Simulation summary

HSE06, on the structure from r²SCAN+U, of the electrons alone, at long wavelengths gives Ni2Mn3O8 [C2/m] a refractive index n of 2.486 and a birefringence of 0.382.
Boltzmann equation in r²SCAN gives SrAg2GeSe4 [I222, no. 23] a r2SCAN BTE mode-averaged phonon linewidth normalized by frequency at 300 K of 8.97 %.